First-principles data

According to HSE06, t-phase ZrO₂ (P42/nmc) with 12.5 cation % Ge filled layer by layer into adjacent cation planes stacked along [100] of the polar phase (unstrained Zr₂₈Ge₄O₆₄ supercell) (remark: not checked against measurements; the tetragonal cell is distorted, and is tetragonal only on average) has a calculated electronic band gap (counting any defect levels) of 5.61 eV.

According to r²SCAN+rVV10, the added Ir atom (originally bonded to 3 Ir) carrying 1 acac on adatom on Ir(111) (1.59 nm² surface cell) has a Bader charge of the Ir atom of 0.54 e, a total ligand charge from Bader analysis of -0.46 e, an outward displacement Δz of the iridium atom of -0.06 Å, a shortest bond distance from the Ir atom to the surface of 2.45 Å and a number of remaining Ir–surface bonds of 3.

At the binary-encounter-Bethe (BEB) theory on Hartree-Fock orbitals with an ωB97M-V threshold level, gaseous Ta(NMe2)2 (name: bis(dimethylamido)tantalum) (remark: not checked against measurements; Hartree-Fock's electronic state may differ from DFT's) shows a total ionisation cross section σ_ion for 8 eV electrons of 0.785 Å², a total ionisation cross section σ_ion for 10 eV electrons of 1.94 Å², a total ionisation cross section σ_ion for 12 eV electrons of 3.33 Å², a total ionisation cross section σ_ion for 15 eV electrons of 5.41 Å², a total ionisation cross section σ_ion for 20 eV electrons of 9.64 Å² and a total ionisation cross section σ_ion for 30 eV electrons of 15.7 Å².

At the HISS level, extra O atom at an interstitial site near the amorphous Al₂O₃/amorphous InGaZnO₄ interface (amorphous InGaZnO₄ layer, 2.3 Å away from interface 1, bonded to 2 oxygen when the charge is +2, and to 2 gallium and 1 zinc when it is -2, Fermi level at the top of the valence band of amorphous InGaZnO₄, with respect to O₂ molecules) (remark: one site in one model; not checked against measurements) shows an E^f (q = +1) of -0.70 eV.